Computed values

SrCO$_{3}$ (strontium carbonate) [Ama2], (110) surface, thickness t = 5.4 Å by HISS (remark: doubtful: it includes the strain energy of another functional's geometry) -> E$_{surf}$ 0.45 J/m2
K$_{2}$HF [P4/mmm], K-site Sr (Sr$_{\mathrm{K}}$) (next to 4 F and 2 H), 1 out of 16 by r2SCAN -> energy of substitution 0.94 eV
Co$_{4}$N (tetracobalt nitride) [Pm$\bar{3}$m], Co-site Cd (Cd$_{\mathrm{Co}}$) (14-fold site), doped with 12.5% cadmium by PBEsol+DMFT -> largest long-lived d-shell local moment in the paramagnetic state 1.556 Bohr magnetons, maximum instantaneous local moment of a d shell 1.825 Bohr magnetons
ordered Hg$_{0.375}$Zn$_{0.625}$Te [Cm], Zn-site Al (Al$_{\mathrm{Zn}}$) (site 3 of 4), 1 out of 10 by r2SCAN+SOC (remark: doubtful: it includes the strain energy of another functional's geometry) -> energy of substitution 0.93 eV
CaY$_{2}$As$_{2}$(101) surface [P4/mbm], thickness t = 10.5 Å by PBEsol -> computed energy band gap 0.00 eV
SrY$_{3}$Zn$_{4}$ [P4/mmm] by r2SCAN -> unit cell dimension a 5.163 Å, unit cell dimension c 7.194 Å
LiNbO3-type magnesium titanium trioxide [R3c] by HSE06 -> computed largest eigenvalue gap in the neighborhood of the Fermi level 5.127 eV, computed energy gap between occupied and unoccupied states 5.127 eV [expt.: MgTiO3 (geikielite, R-3): band gap = 3.7 eV]
Ta$_{2}$Ge(100) surface [Pnma], thickness t = 6.8 Å by PET-OMAD-S (machine-learned potential) -> E$_{surf}$ 2.94 J/m2